First-principles data

When a neutral P self-interstitial in La4SbP2Se (P2/m) (32-atom supercell, elemental reference states) is calculated with GGA-PBEsol, the E_f is 1.26 eV. When the neutral H interstitial in defect chalcopyrite HgGa2S4 (35-atom supercell, elemental reference states) is calculated with GGA-PBEsol, the E_f is 1.33 eV. When a neutral Ge interstitial in GeSb4S7 (P-3m1) (36-atom cell, from the pure elements) is calculated with HSE (remark: doubtful: it includes the strain energy of another functional's geometry), the E_f is 2.00 eV. We ran r²SCAN on a neutral In vacancy (11-fold site) in HfCoIn5 (P4/mmm) (28-atom cell, from the pure elements) and found that its E_f is 0.44 eV. When a neutral Bi-on-Sb antisite defect (site 2 of 4) in Bi2Sb4SeTe8 (P3m1) (45-atom supercell, elemental reference states) is calculated with DFT-LDA (remark: doubtful: it includes the strain energy of another functional's geometry), the E_f is -0.36 eV. We ran HSE on a neutral Sc vacancy (site 2 of 3) in Sc4InBiO (P21/m) (28-atom supercell, elemental reference states) (remark: doubtful: it includes the strain energy of another functional's geometry) and found that its E_f is 0.77 eV. When a neutral Ge-on-Si antisite defect (site 1 of 8) in SnGe5Si8 (R3m) (42-atom supercell, elemental reference states) is calculated with HSE (remark: doubtful: it includes the strain energy of another functional's geometry), the E_f is -0.04 eV. We ran MS-B86bl on a neutral S vacancy in Al2SSe2 (Imm2) (45-atom supercell, elemental reference states) (remark: doubtful: it includes the strain energy of another functional's geometry) and found that its E_f is 2.23 eV. When a neutral In-on-Sb antisite defect (site 2 of 4) in Au4In3SnSb4 (Cm) (36-atom supercell, elemental reference states) is calculated with HSE (remark: doubtful: it includes the strain energy of another functional's geometry), the E_f is -0.62 eV. We ran r²SCAN on a neutral Ni vacancy (4-fold site) in Zr2PtNi3Si4 (P-4m2) (40-atom supercell, elemental reference states) and found that its E_f is 1.25 eV. When a neutral Cu vacancy (site 2 of 3) in PdCu5Zn6 (Cmmm) (36-atom supercell, elemental reference states) is calculated with HSE (remark: doubtful: it includes the strain energy of another functional's geometry), the E_f is 0.66 eV. We ran HSE on a neutral B vacancy (next to 1 B) in W3RhB3 (Cmcm) (42-atom supercell, elemental reference states) (remark: doubtful: it includes the strain energy of another functional's geometry) and found that its E_f is 1.46 eV. When the neutral O interstitial in Ca2PbI6 (P-31m) (27-atom supercell, elemental reference states) is calculated with HSE06+D3(BJ) (remark: doubtful: it includes the strain energy of another functional's geometry), the E_f is -0.40 eV. When a neutral In vacancy (site 1 of 3) in ordered In1.5Al1.5N2As (Cm) (36-atom supercell, elemental reference states) is calculated with GGA-PBEsol, the E_f is -0.78 eV. We ran r2SCAN+rVV10 on a neutral Ag-on-Rh antisite defect (site 2 of 3) in Sr2Rh4AgSn3 (P-4m2) (30-atom supercell, elemental reference states) and found that its E_f is 1.17 eV. When a neutral Pt-on-Bi antisite defect (site 2 of 2) in PtPd12Bi3 (P4/mmm) (32-atom supercell, elemental reference states) is calculated with MS-B86bl (remark: doubtful: it includes the strain energy of another functional's geometry), the E_f is 1.22 eV. We ran HSE on a neutral Sn vacancy (12-fold site) in Sr3In8Sn3 (C2/m) (28-atom supercell, elemental reference states) (remark: doubtful: it includes the strain energy of another functional's geometry) and found that its E_f is 0.31 eV. When a neutral S vacancy in ordered HgS0.5Se0.5 (I-42d) (32-atom supercell, elemental reference states) is calculated with GGA-PBEsol, the E_f is 1.94 eV. When a neutral Ta-on-Nb antisite defect (site 2 of 2) in Ta4Nb2TiC7 (Cm) (42-atom supercell, elemental reference states) is calculated with r2SCAN+rVV10+SOC (remark: doubtful: it includes the strain energy of another functional's geometry), the E_f is -0.12 eV. When a neutral Nb vacancy (site 4 of 4) in Nb4MoCN4 (P3m1) (40-atom supercell, elemental reference states) is calculated with HSE (remark: doubtful: it includes the strain energy of another functional's geometry), the E_f is 4.64 eV. When a neutral Ge interstitial in Ca3In4Ge2 (P31m) (27-atom cell, from the pure elements) is calculated with HSE (remark: doubtful: it includes the strain energy of another functional's geometry), the E_f is 2.05 eV. We ran r²SCAN on a neutral Co vacancy in Na5Co2S4Br (I4mm) (36-atom supercell, elemental reference states) (remark: doubtful) and found that its E_f is 2.09 eV. When a neutral Se-on-S antisite defect in SnSSe (C2) (36-atom supercell, elemental reference states) is calculated with GGA-PBEsol, the E_f is 0.09 eV. When a neutral In-on-Sc antisite in ScRhIn5 (P4/mmm) (28-atom cell, from the pure elements) is calculated with optB88-vdW (remark: doubtful: it includes the strain energy of another functional's geometry), the E_f is 2.46 eV. When a neutral P vacancy in Ru3P2 (P-3m1) (supercell of 30 atoms, under phosphorus-rich conditions) is calculated with PET-OMAD-S (machine-learned potential), the E_f is 4.04 eV. We ran LAK on a neutral Al-on-Sb antisite defect (next to 2 Al and 2 In) in ordered In0.75Al0.25Sb (C2) (48-atom supercell, elemental reference states) (remark: doubtful: it includes the strain energy of another functional's geometry) and found that its E_f is 2.05 eV. When a neutral Ir-on-Zn antisite in Sr2IrZn (R3m) (28-atom cell, from the pure elements) is calculated with r2SCAN+SOC (remark: doubtful: it includes the strain energy of another functional's geometry), the E_f is 0.01 eV. When a neutral Ga vacancy (site 1 of 5) in InGa5AlP7 (Imm2) (28-atom supercell, elemental reference states) is calculated with HSE (remark: doubtful: it includes the strain energy of another functional's geometry), the E_f is 5.41 eV. When a neutral Mo vacancy (site 3 of 3) in TaW3Mo3N7 (Cm) (42-atom cell, from the pure elements) is calculated with PET-OMat-S (machine-learned potential), the E_f is -1.14 eV. We ran r2SCAN+rVV10 on a neutral B vacancy in Y2Pt2Pd4B (I4/mmm) (36-atom supercell, elemental reference states) and found that its E_f is -0.12 eV. When a neutral Pb vacancy in Tl2PbHfSe4 (C2/c) (32-atom supercell, elemental reference states) is calculated with PET-OMAD-S (machine-learned potential), the E_f is 1.97 eV. When a neutral Ga-on-Sb antisite defect in Ni5Ga2Sb (I4/mmm) (32-atom supercell, elemental reference states) is calculated with GGA-PBEsol, the E_f is -0.43 eV.